Compound, System, Functional, Remark, Activation entropy of an individual reaction step at 298 K and 1 bar [J/(mol K)]
gas-phase reaction Sc(Me-amd)3 → Sc(CH3NC(CH2)NCH3)(Me-amd) + HMe-amd, "HMe-amd: N,N'-dimethylacetamidine, Me-amd: N,N'-dimethylacetamidinate", PBE0-D3(BJ), the same calculation in ωB97M-V missed its lab check on main-group barriers; the saddle lies below the separated products, -44